According to DFT-r2SCAN, monoclinic CoFe₄O₈V (C2/m) has a theoretical density of 5.26 g/cm^3, an energy relative to the most stable decomposition products of 5 meV/atom, a cohesion energy of 5.40 eV atom⁻¹ and a total density of states (TDOS) at EF of 0.39 per eV per atom.